DFT results

With DFT-PBEsol, we obtain for Zn substituting for Ga in BaAgGaGe2 [I-4m2] (1 in 5) a substitution energy E_sub of -0.05 eV. With r2SCAN+rVV10, we obtain for chlorine replacing sulfur (Cl_{S}) in Ge4SSe3 [P21, #4] (sublattice concentration 1/4) a substitution energy E_sub of 0.54 eV. With optPBE-vdW, we obtain for aluminum replacing zinc (Al_{Zn}) (site 3 of 5) in CdZn5S3Se3 [Cm, #8] (sublattice concentration 1/15) (remark: doubtful: it includes the strain energy of another functional's geometry) a substitution energy E_sub of 0.58 eV. Calculations on lead replacing indium (Pb_{In}) in InGa5S6 [P3m1, #156] (sublattice concentration 1/4) with rVV10 yield a substitution energy E_sub of 1.59 eV. Calculations on palladium replacing niobium (Pd_{Nb}) in NbTe4 [C2/c, #15] (sublattice concentration 1/6) with DFT (LDA) (remark: doubtful: it includes the strain energy of another functional's geometry) yield a substitution energy E_sub of 2.32 eV. Calculations on tin replacing indium (Sn_{In}) in Sc3Rh2In3 [P-62m, #189] (sublattice concentration 1/9) with PET-MAD-S 1.6 (machine-learned potential) yield a substitution energy E_sub of -0.19 eV. Calculations on bismuth replacing tin (Bi_{Sn}) in MoRh6Sn [P4/mmm, #123] (sublattice concentration 1/4) with hybrid DFT (HSE06) (remark: doubtful: it includes the strain energy of another functional's geometry) yield a substitution energy E_sub of 1.19 eV. With PET-OMAD-S (machine-learned potential), we obtain for lead replacing indium (Pb_{In}) in Mg7In2Ga2 [C2/m, #12] (sublattice concentration 1/6) a substitution energy E_sub of 0.14 eV. Calculations on Hf substituting for Zr (next to 3 C and 3 N) in Zr2TiCN2 [P3m1] (1 in 8) with DFT-PBEsol yield a substitution energy E_sub of -0.11 eV. Calculations on gold replacing silver (Au_{Ag}) (13-fold site) in BaMg2Ag4Zn [R-3m, #166] (sublattice concentration 1/16) with hybrid DFT (HSE06) yield a substitution energy E_sub of -0.65 eV. With hybrid DFT (HSE06), we obtain for iron replacing palladium (Fe_{Pd}) in Ti2Pd2Ni2InAl [P-4m2, #115] (sublattice concentration 1/8) (remark: doubtful: it includes the strain energy of another functional's geometry) a substitution energy E_sub of 1.93 eV. With DFT (r2SCAN), we obtain for aluminum replacing iridium (Al_{Ir}) in A15 Nb3Ir (sublattice concentration 1/8) a substitution energy E_sub of 1.00 eV.